First-principles data

revTPSS run on hexagonal Mo2CuAl3 (P63/mmc, hexagonal) finished: density of states within about 0.4 eV of the Fermi level = 0.479 states/eV per atom
DFT-PBEsol run on monoclinic Ba4SrAu (P21/m, monoclinic) finished: energy of formation = -0.2 eV per atom
r2SCAN+D3(BJ) run on triclinic AgP2BiS6 (P-1, triclinic), Ti_Bi center, on 1 of 4 sublattice sites finished: net spin moment of the cell = 1 μB, largest spin moment on one atom = 0.857 μB
DFT-HSE06 run on EuGe2-type barium disilicide, W_Ba center, on 1 of 9 sublattice sites finished: substitution energy = 4.7 eV
DFT-PBEsol run on tetragonal Tl2TcFCl5 (I4mm, tetragonal) (remark: doubtful: the average over energy may be far from the value at the Fermi level itself, and can even change the other way) finished: density of states within about 0.4 eV of the Fermi level = 0.823 states/eV per atom
DFT-r2SCAN run on trigonal CdZn2S3 (P31m, trigonal) finished: calculated band gap = 2.2 eV
r2SCAN+SOC run on tetragonal YNiAl5 (P4/mmm, tetragonal), Hf_Y center, on 1 of 4 sublattice sites finished: substitution energy = 0.2 eV
HSEsol run on ZrSnSe4 (P2/c), sheet, 2 layers (remark: doubtful: this k-mesh is coarse for a metal) finished: ionization potential = 6.6 eV